Simulation summary

PW91 gives MgZnSnO$_{4}$ in Imma a formation energy per atom of -1.91 eV per atom.

GGA-PBEsol predicts that zinc-blende gallium(III) phosphide has a formation energy per atom of -0.41 eV per atom. In the lab, it shows a formation enthalpy of -102 kJ/mol (cubic).

GGA-PBE predicts that TiCrC$_{2}$ in R$\bar{3}$m (remark: doubtful) has a formation energy per atom of -0.40 eV per atom.

rVV10 gives a freestanding sheet of ordered Bi$_{2}$S$_{1.5}$Se$_{1.5}$ in Pm (layer number N = 1) a formation energy per atom of -0.34 eV per atom.